Calculated properties

With DFT (PBEsol), we obtain for an As atom occupying a Ge lattice site (site 2 of 7) in Sn2Si5Ge7 (P1) (on 1 of 14 sublattice sites) (remark: doubtful) an energy of substitution of 0.30 eV.
With DFT (r2SCAN), we obtain for substitutional Ge in 3R graphite (C) (on 1 of 50 sublattice sites) (remark: doubtful: it includes the strain energy of another functional's geometry) an energy of substitution of 5.52 eV.